First-principles data

Compound  Case  Theory  Remark  Mean energy of the second-lowest Nb d level in the conduction band (above the valence band edge) [eV]  Bottom of the second-lowest Nb d level in the conduction band (above the valence band edge) [eV]  Top of the second-lowest Nb d level in the conduction band (above the valence band edge) [eV]  Filling of the second-lowest Nb d level in the conduction band [%]  Share on Nb of the second-lowest Nb d level in the conduction band [%]
In2O3 in the Ia-3 structure with 1.56% substitution of In by Nb (4.8×10²⁰ cm⁻³)  charge-neutral periodic doping, site bonded to 6 oxygen atoms, cell fixed to the undoped r2SCAN lattice, dopant site symmetry 2, no spin-orbit interaction  LAK on r²SCAN geometries  not checked against measurements  4.31  4.11  4.42  0.0  50